Calculated properties

When the (001) surface of S (space group Cmmm) (15.5 Å film) is calculated with r2SCAN (remark: doubtful: it includes the strain energy of another functional's geometry), the surface energy σ is -0.02 J/m².